Simulation summary

crystal  symmetry  system  functional  remark  result  experiment
orthorhombic Al5Cu3Sc2(041) surface  Cmc21, #36  -  DFT-r2SCAN  -  surface energy σ 1.5 J/m2  -
orthorhombic MoDyC2  Pnma, #62  -  DFT-PBEsol  4f moments left out  total magnetic moment per atom 0.0 μB per atom  -
orthorhombic CuPdSr  Imma, #74  -  DFT-r2SCAN  -  theoretical density 7.33 g/cm3; energy above the convex hull of competing phases 50 meV atom⁻¹; DOS at E_F 0.25 per eV per atom  -
rhombohedral lead metastannate  R-3, #148  -  strained cells' stresses (r2SCAN+rVV10)  -  longitudinal elastic constant supplied to AMSET 56 GPa  -
Li2Cd5O5  Amm2  -  DFT-r2SCAN  -  modulus of rigidity 23 GPa; Young modulus 64 GPa  -
hexagonal Pb3Zr5Te  P63/mcm, #193  -  DFT-r2SCAN  -  volume per atom 23 Å³ per atom  -
tetragonal In2GeTe  I-42d, #122  -  Boltzmann equation in the hybrid HSE06  k-mesh untested  ratio of maximum to minimum directional lattice thermal conductivity at room temperature from the Boltzmann transport equation with HSE06 1.12; κ_L along the lowest-κ direction at room temperature (HSE06, BTE) 5.09 W/m-K; orientation-averaged phonon thermal conductivity at room temperature calculated with the HSE06 hybrid functional 5.5 W/m-K  -
ilmenite-type MgSnO3  R-3  -  HSE06+D3  -  volume per atom 11 Å³ per atom  -
LaCuZn  Imma  -  DFT-r2SCAN  -  volume per atom 20 Å³ per atom  -
orthorhombic Cu2Ca3O5  Immm, #71  -  r2SCAN+U  -  formation energy -2.3 eV/atom  -
tetragonal NbBO4  I41/amd, #141  -  a calculation of effective masses (r2SCAN on HSE06's structure, without spin-orbit coupling)  -  electron density-of-states effective mass 7.95 m₀; valence-band DOS effective mass 3.19 m₀; average effective mass of holes 2.00 m₀; smallest vertical gap to the next band up among states near the conduction band edge 0.67 eV; minimum directional electron effective mass 4.69 m₀; effective electron mass m_n* in the direction of largest mass 4.85 m₀  -
cubic NiMg3O4  Pm-3m, #221  temperature: 300, grain: 20  Boltzmann equation in PBEsol  without scattering by spins  average phonon thermal conductivity at room temperature from Boltzmann transport with the PBEsol functional 33.92 W/m-K; phonon thermal conductivity κ_ph in the direction where it is lowest, from the Boltzmann equation with the PBEsol functional at room temperature 33.92 W/m-K; lattice thermal conductivity anisotropy κ_max/κ_min at room temperature (PBEsol, BTE) 1.00; PBEsol mean LTC in 20 nm grains at room temperature from Boltzmann transport theory 10.03 W/m-K  -
CaCu3Mn2Ru2O12  C2/m  -  DFT-r2SCAN  -  imaginary part of the interband dielectric function averaged over 800–2500 nm 9.5; volume-normalized absorption cross-section of a small spherical particle in water, averaged over λ = 700–1350 nm 7.2 μm² per μm³; volume-normalized absorption cross-section of a small spherical particle in water, averaged over λ = 400–700 nm 14.8 μm² per μm³  -
tetragonal NbMnMg30O32  P4/mmm, #123  -  r2SCAN+U  the magnetic order is undecided  total magnetic moment per atom 0.0 μB per atom  -
triclinic Ga2CaSi2O8  P-1, #2  -  r2SCAN+rVV10  -  modulus of rigidity 38 GPa; Young modulus 98 GPa  -
rhombohedral Zr8N5  R-3m, #166  -  DFT-r2SCAN  -  formation energy -1.5 eV/atom  -
Ca3Cu4Zn4  I-43m  -  DFT-r2SCAN  -  bulk modulus K 67 GPa  -
tetragonal SnGa4Sb2Te  I-4, #82  -  DFT-r2SCAN  -  theoretical density 5.43 g/cm3; energy above the convex hull of competing phases 22 meV atom⁻¹  -
monazite-type BiPO4  P21/c  -  DFT-r2SCAN  -  formation energy -2.1 eV/atom  formation enthalpy = -2.026 eV/atom (monoclinic)
LiNbO3-type zinc tin trioxide  R3c, #161  -  DFT-HSE06  -  HSE06 lattice thermal conductivity in the a direction at room temperature from the phonon BTE 7.34 W/m-K; bb component of the lattice thermal conductivity tensor at room temperature (BTE with HSE06 force constants) 7.34 W/m-K; component of the lattice thermal conductivity tensor along c at room temperature (DFT-HSE06, BTE) 8.51 W/m-K; phonon MFP at 50% of cumulative κ_L at room temperature from the HSE06 Boltzmann transport equation 55.4 nm; mean lattice contribution to the thermal conductivity at room temperature with all elements monoisotopic (Boltzmann equation, HSE06) 7.82 W/m-K; relative contribution of four-phonon processes to the scattering of heat-carrying modes at room temperature, from the Boltzmann transport equation with HSE06 13.7 %  -
tetragonal Hf2GeSb3  P-4m2, #115  -  DFT-r2SCAN  -  total magnetic moment per atom 0.0 μB per atom  -
monoclinic Ga2Si2O7  P21/c, #14  -  DD-r2SCANH with spin-orbit coupling  -  computed energy band gap 7.8 eV  -
Ga2GeS  I-42d  -  DFT-r2SCAN  -  formation energy -0.4 eV/atom  -
monoclinic BeLiB  P21/m, #11  -  phonons alone in r2SCAN, at 300 K  -  electronic mean free path ℓ at room temperature from r²SCAN, with any spin–orbit coupling correction included 22.3 nm; ρ_ph(300 K) from r2SCAN with any SOC correction 12.67 μΩ-cm  -